DFT results

triclinic Ca₁₅Ge₁₇O₄₈ (No. 1) by r2SCAN → total magnetic moment per atom 0.00 μB per atom
MoIrPt7 (Fmm2), (001) surface by r2SCAN → surface energy σ 1.96 J m-2
MgZn2Be2Te5 (P-4m2), (201) surface by r2SCAN → surface energy σ 0.39 J m-2
Cs2LiInBi2 (P-4m2) by r2SCAN+rVV10 → compression modulus 19 GPa